Simulation summary

With r2SCAN+rVV10, we obtain for CsBr3 (cesium tribromide) [Pnma, no. 62] a crystallographic density Dx of 4.08 g/cc, a ΔE vs. competing phases of -14 meV/atom and a cohesive energy of the solid of 2.41 eV atom⁻¹.

Calculations on Na(NH3)I [Cc] with rev-vdW-DF2 yield a crystallographic density Dx of 2.26 g/cc and a ΔE vs. competing phases of 21 meV/atom.

With HSE, we obtain for Cs2SnGeCl6 [R3m, no. 160] a theoretical VBM–CBM gap of 2.10 eV.

Calculations on CuPO2F2 [Cmcm, no. 63] with an optimally tuned hybrid with spin-orbit coupling yield a theoretical VBM–CBM gap of 5.68 eV.